Simulation summary

Q: What does r2SCAN on HSE06 geometries give for Cr_{Al} in wurtzite aluminum nitride (charge -2, spin 5/2, about C3v symmetry, nucleus: Cr with 4 N at 2.13 to 2.15 Å, part of the defect and with the most spin)?
A: The Voronoi spin population of the atom is 4.137 electrons.

Q: What does DD-PBE0 on HSE06 geometries give for the (F_{O} + F_{O}) complex in cubic yttrium oxide [#206] (charge +1, spin 1/2, about C1 symmetry, nucleus: Y with 5 O at 2.21 to 2.35 Å and 1 F at 2.49 Å, 4.07 Å from the atom with the most spin, mean of 2 alike) (remark: this charge is never the stable one)?
A: The Voronoi spin population of the atom is 0.131 electrons.

Task: estimate the hybrid DFT (HSE06) result for a vanadium atom occupying a Si lattice site in beta-silicon nitride [#176] (charge -2, spin 3/2, about Cs symmetry, nucleus: Si with 4 N at 1.63 to 1.76 Å, 2.95 Å from the atom with the most spin, mean of 2 alike).
Answer: Voronoi spin population of the atom 0.040 electrons, atomic s spin population ρs (PAW sphere) 0.002 electrons, p-projected spin magnetization within the atom's PAW sphere 0.009 electrons and atomic d spin population ρd (PAW sphere) 0.009 electrons

Q: What does hybrid DFT (HSE06) give for the (S_{P} + v_{Ga}) complex in zinc-blende gallium phosphide [#216] (charge -1, spin 1/2, about Cs symmetry, nucleus: P with 4 Ga at 2.36 to 2.38 Å, 3.95 Å from the atom with the most spin, mean of 2 alike)?
A: The Voronoi spin population of the atom is 0.022 electrons, the atomic s spin population ρs (PAW sphere) is 0.001 electrons and the p-projected spin magnetization within the atom's PAW sphere is 0.013 electrons.